We ran hybrid DFT (HSE06) on a pair made of an O vacancy and a Mg substitutional on Zr in monoclinic O2Zr (P2_1/c) (charge +1, spin 1/2, on the O site with 3 Zr at a mean 2.09 Å, about C1 symmetry, nucleus: Zr with 7 O at 2.04 to 2.28 Å, 4.64 Å from the atom with the most spin) (remark: this charge is never the stable one; the isotropic part is numerically unsure by about 3 MHz; the isotropic part lacks core polarization) and found that its zirconium-91 principal hyperfine coupling (smallest in magnitude) is -1.75 MHz, its ⁹¹Zr hyperfine interaction tensor eigenvalue of second-largest magnitude is -1.75 MHz and its ⁹¹Zr principal hyperfine coupling constant of largest magnitude is -4.88 MHz. When a pair made of a W substitutional on Hf and a Si substitutional on Hf in ordered Hf0.5Zr0.5O2 (Pc) (polar orthorhombic phase, Hf and Zr in alternate (001) planes, charge 0, spin 1, about C1 symmetry, nucleus: Zr with 7 O at 2.06 to 2.26 Å, 3.35 Å from the atom with the most spin) is calculated with hybrid DFT (HSE06) (remark: hardly checked against measurements for such a metal; the isotropic part is numerically unsure by about 3 MHz; the isotropic part lacks core polarization), the zirconium-91 principal hyperfine coupling (smallest in magnitude) is -7.92 MHz, the ⁹¹Zr hyperfine interaction tensor eigenvalue of second-largest magnitude is -8.78 MHz and the ⁹¹Zr principal hyperfine coupling constant of largest magnitude is -9.23 MHz.